First-principles data

* ordered Sn0.25Si0.75 in No. 115: hybrid DFT (HSE06) calculated maximum bandgap in the neighbourhood of the Fermi energy 0.574 eV, calculated HOMO-LUMO energy gap ΔEHL 0.574 eV
* Ti3GeO8 in No. 3, neutral O vacancy (VO) (site 3 of 4), 24-atom cell: GFN1-xTB (tight binding) calculated maximum bandgap in the neighbourhood of the Fermi energy 2.039 eV, calculated HOMO-LUMO energy gap ΔEHL 2.039 eV
* NaTlCdTe2 (sodium thallium cadmium telluride) in No. 12: WC calculated maximum bandgap in the neighbourhood of the Fermi energy 0.940 eV, calculated HOMO-LUMO energy gap ΔEHL 0.940 eV
* Na2ZnO2 (sodium zinc oxide) in No. 14, neutral Na vacancy (VNa) (site 2 of 2), 40-atom cell: DD-RSH-CAM calculated maximum bandgap in the neighbourhood of the Fermi energy 2.581 eV, calculated HOMO-LUMO energy gap ΔEHL 2.056 eV, total spin magnetic moment of the cell 1 μ_B, highest spin magnetic moment among all atomic sites 0.795 μ_B